DFT results

| formula | case | method | remark | mean energy of the minority-spin Pb s level in the conduction band (above the valence band edge) [eV] | bottom of the minority-spin Pb s level in the conduction band (above the valence band edge) [eV] | top of the minority-spin Pb s level in the conduction band (above the valence band edge) [eV] | filling of the minority-spin Pb s level in the conduction band [%] | share on Pb of the minority-spin Pb s level in the conduction band [%] |
|---|---|---|---|---|---|---|---|---|
| heavily doped InGaZnO4 (R3m) in which 3.1×10²¹ lead atoms per cm³ replace 25% of the indium atoms | crystal with Ga and Zn in separate layers, periodic array of neutral dopants, at the undoped r2SCAN lattice, no spin-orbit coupling | LAK on r2SCAN geometries | not checked against measurements; its carriers are neither clearly free nor bound | 2.21 | 1.43 | 2.51 | 15 | 36 |